DFT results

When t-Hf0.5Zr0.5O2 (space group P42/nmc) co-doped with 6.25% La and 3.12% Ce on cation sites plus 1.56% compensating V_O per O site (stress-free, one quasi-random Zr15Hf14La2CeO63 cell) is calculated with r²SCAN+rVV10, the volume per cation is 34.08 Å3.

When h-BN-like Al0.67Sc0.33N with 8.33% B substitution on the cation sublattice, layers constrained to be planar (clamped to the wurtzite phase's (0001) plane at -1% biaxial strain, one quasi-random Al28Sc16B4N48 cell) is calculated with r²SCAN+rVV10, the volume per cation is 20.87 Å3, the ratio of lattice constants c/a is 1.453 and the σ∥ (mean in-plane stress, tensile positive) is -17.8 GPa.

We ran r²SCAN+rVV10 on wurtzite GaN with 8.33% Mg and 8.33% Ti on the cation sublattice (stress-free, one quasi-random Ga40Mg4Ti4N48 cell, uniform polarization reversal through the layered hexagonal structure) and found that its saddle-point volume per cation site is 22.23 Å3, its c/a (TS) is 1.380 and its computed bandgap (at the transition state) is 1.81 eV.

We ran r²SCAN+rVV10 on t-ZrO2 (space group P42/nmc) co-doped with 6.25% Gd and 6.25% Ga on cation sites plus 3.12% compensating V_O per O site (stress-free, one quasi-random Zr28Gd2Ga2O62 cell) and found that its volume per cation is 33.57 Å3.

We ran r²SCAN+rVV10 on polar o-ZrO2 with 12.5% of the cations replaced by Al and 3.12% of the O sites left vacant as compensation (stress-free, one quasi-random Zr28Al4O62 cell, lowest unconstrained path found for polarization reversal in 32 formula units) (remark: the polar phase is strongly distorted) and found that its saddle-point volume per cation site is 32.91 Å3 and its computed bandgap (at the transition state) is 4.07 eV.

When cubic (zinc blende) AlN with 8.33% cation substitution by Zn and 8.33% anion substitution by O (stress-free, one quasi-random Al44Zn4N44O4 cell) is calculated with r²SCAN+rVV10, the volume per cation is 20.97 Å3.

When wurtzite Al0.75Sc0.25N with Y on 16.7% of the cation sites ((0001) film at -2% biaxial strain, one quasi-random Al28Sc12Y8N48 cell, lowest unconstrained path found for polarization reversal in 48 formula units) is calculated with r²SCAN+rVV10, the saddle-point volume per cation site is 24.47 Å3, the c/a (TS) is 1.595 and the computed bandgap (at the transition state) is 3.22 eV.

We ran r²SCAN+rVV10 on charge-compensated Y/Si co-doped polar orthorhombic HfO2 (Pca2_1) with Y on 12.5% and Si on 6.25% of cation sites and vacancies on 3.12% of O sites (stress-free, one quasi-random Hf26Y4Si2O62 cell) (remark: the polar phase is strongly distorted) and found that its volume per cation is 33.87 Å3 and its average polar anion displacement relative to the fluorite structure is 0.208 Å.